Computed values

## CrMn3O8 in #12, uniaxially strained by +1.6% along [001]
MACE-MPA-0 (machine-learned potential) results
volume: 10 Å³/atom

## Cu2CdSnO4 in P-3m1
SevenNet-l3i5 (machine-learned potential) results
lowest optical phonon at the zone centre (negative if imaginary): 27.29 cm⁻¹

## Al6C3As2 in #166
r2SCAN+rVV10 results
density of states within about 0.4 eV of the Fermi level: 0.120 states/eV per atom

## TiW3Al2C2 in #164, ordered P-3m1 structure with 17% unlike-atom pairs
DFT (PBE) results
density of states within about 0.4 eV of the Fermi level: 0.453 states/eV per atom

## MgCu2O3 in Pmmn, -1.5% biaxial strain in the (001) plane
DFT (PBEsol) results
density of states within about 0.4 eV of the Fermi level: 0.348 states/eV per atom
energy relative to the unstrained cell: 3.895 meV/atom
mean in-plane stress, positive in tension: -4.030 GPa

## Ni4Pt2Si3 in Amm2, +1% uniaxial strain along [010]
DFT (PBEsol) results
calculated band gap: 0.0 eV

## CsCuO in Cmcm
GW (G0W0@PBE) results
calculated band gap: 1.5 eV

## TiAs (titanium arsenide) in #225, biaxially strained by -1.5% in the (001) plane
r2SCAN meta-GGA results
volume: 17 Å³/atom